DFT results

rev-vdW-DF2 run on a-SiO₂ with 4.1 surface OH sites per nm², band of the Si-O stretch of OH bonded to Si (mixed with the Si-O stretch of O bonded to Hf and Si; 2 modes per cell) at the reacting site after the step O-H* + O-Hf(C5H5)(NMe2)2* → (O)2Hf(C5H5)(NMe2)* + HNMe2 (earlier: HfCp(NMe2)3 binds at O-H and loses NMe2 as HNMe2), in-plane cell area of 1.5 nm² (remark: one small patch, and a learned potential made the glass; the product may have lower forms) finished: mean length of the stretching bonds = 1.620 Å
r2SCAN ΔSCF on r2SCAN+rVV10 geometries run on amorphous Al₂O₃ surface with OH at an areal density of 7.2 nm⁻², surface O atom (bonded to H and 2 Al; donating an H bond to O; 2.5 Å below the adsorbate-free surface's top heavy atom) beside intact adsorbed octafluorocyclobutane, surface concentration Γ = 0.90 nm⁻² (remark: its lab check passed, but had no case like this; one small patch, and a learned potential made the glass; the surface is metastable, as it has a lower form; a bond of the surface opens) finished: core-level O 1s binding energy (from the vacuum level of the adsorbate-free surface, calibrated to one measured line) = 537.82 eV, core-level O 1s binding-energy shift (relative to the substrate's own line) = 1.78 eV, initial-state part of the O 1s shift (relative to the substrate's own line) = 1.25 eV, final-state (screening) part of the O 1s shift (relative to the substrate's own line) = 0.53 eV